Computed values

When the Mg interstitial defect in hydrogenated a-C with 36 at.% H (charge +1, mean over cells' lowest sites) is calculated with r²SCAN (remark: the glass is a bond-switching model; charge or spin leaves the guest in some cells), the Mg Bader charge is 1.68 e and the total spin magnetic moment is 1 μ_B. We ran r²SCAN on Mg on Ga's site next to Si on Ga's site in beta-Ga2O3 in C2/m (charge 0, on the Ga site with 6 O at 1.94 to 2.07 Å and the Ga site with 4 O at 1.84 to 1.87 Å, atom: Mg with 6 O at 2.00 to 2.12 Å, part of the defect) and found that its ground-state Bader charge of Mg is 1.69 e. When H-free amorphous silicon oxycarbide (9% C) with one extra Mg atom (charge 0, mean over cells' lowest sites) is calculated with r²SCAN (remark: the glass is a bond-switching model), the Mg Bader charge is 1.74 e and the total spin magnetic moment is 0.0 μ_B. We ran r2SCAN on r2SCAN+rVV10 geometries on a surface Mg atom (bonded to 5 O, and to F of the adsorbate; 1.1 Å below the adsorbate-free surface's top heavy atom; Mg-O 2.01 to 2.12 Å, Mg-adsorbate F 1.98 Å; one of 2 alike) beside reacted WF6 (split into F5OW (with O from the slab, with no bond to the surface) and F (on Mg)) on OH-terminated MgO(111) with a bridging OH density of 13.1 nm⁻² (coverage 1.09 per nm²) (remark: other products may be lower) and found that its Bader charge on Mg in the ground state is 1.67 e and its Q_Bader of Mg (final state, incl. core-hole charge) is 2.32 e. When Mgᵢ migration in tantalum hemicarbide (Ta₂C) in #164 is calculated with r²SCAN, the Bader charge of Mg in the lowest-energy configuration is 1.37 e, the magnetic moment of Mg in the lowest-energy state is 0 μ_B, the defect-induced volume change upon relaxation, lowest-energy state is 17.8 Å³, the nearest magnesium-tantalum separation in the lowest-energy state is 2.39 angstrom and the nearest magnesium-carbon separation in the lowest-energy state is 2.45 angstrom. When one excess Mg atom in hydrogenated a-SiCN at 21 at.% H (charge 0, mean over cells) is calculated with r²SCAN (remark: the glass is a bond-switching model; the guest binds to a flaw of the glass in some cells), the Bader charge of Mg in the initial state of the migration is 1.70 e, the total magnetic moment in the initial state of migration is 0.0 μ_B, the nearest-neighbor distance of Mg in the initial state of migration is 1.96 angstrom and the strain energy of the amorphous host at the initial state of the hop is 2.22 eV. When Mg on Rh's site in RhAl in Pm-3m is calculated with r²SCAN, the net Bader charge of magnesium is 1.58 e, the Mg magnetic moment is 0 μ_B, the relaxation volume is 5.8 Å³, the d_min(Mg-Al) is 2.66 angstrom and the d_min(Mg-Rh) is 2.95 angstrom. When interstitially incorporated Mg in amorphous Ta₃N₅ (charge +2, mean over cells' lowest sites) is calculated with r²SCAN (remark: a learned potential made the glass), the Mg Bader charge is 1.73 e and the total spin magnetic moment is 0.0 μ_B. We ran r²SCAN on interstitially incorporated Mg in amorphous CaMgSi₂O₆ (charge +2, mean over cells' lowest sites) (remark: a learned potential made the glass) and found that its Mg Bader charge is 1.77 e and its total spin magnetic moment is 0.0 μ_B. We ran r²SCAN on magnesium replacing zirconium (Mg_Zr) in zirconium diboride (ZrB₂) in #191 and found that its net Bader charge of magnesium is 1.69 e, its Mg magnetic moment is 0 μ_B, its relaxation volume is -1.8 Å³, its d_min(Mg-B) is 2.53 angstrom and its d_min(Mg-Zr) is 3.15 angstrom.